adsorbate-free Cu (111) facet, surface Cu atom (bonded to 9 Cu, and to C of the adsorbate; 0.1 Å above the adsorbate-free surface's top heavy atom; one of 3 alike) beside the adsorbed product of the step AlMe3 → AlMe2* + Me*, coverage 1.14 per nm² / r²SCAN+rVV10 (remark: the product may have lower forms) / Cu-Cu bond length (min) 2.51 angstrom / longest Cu–Cu bond length 2.57 angstrom / distance from surface Cu to the bonded C atom of the adsorbate 2.21 angstrom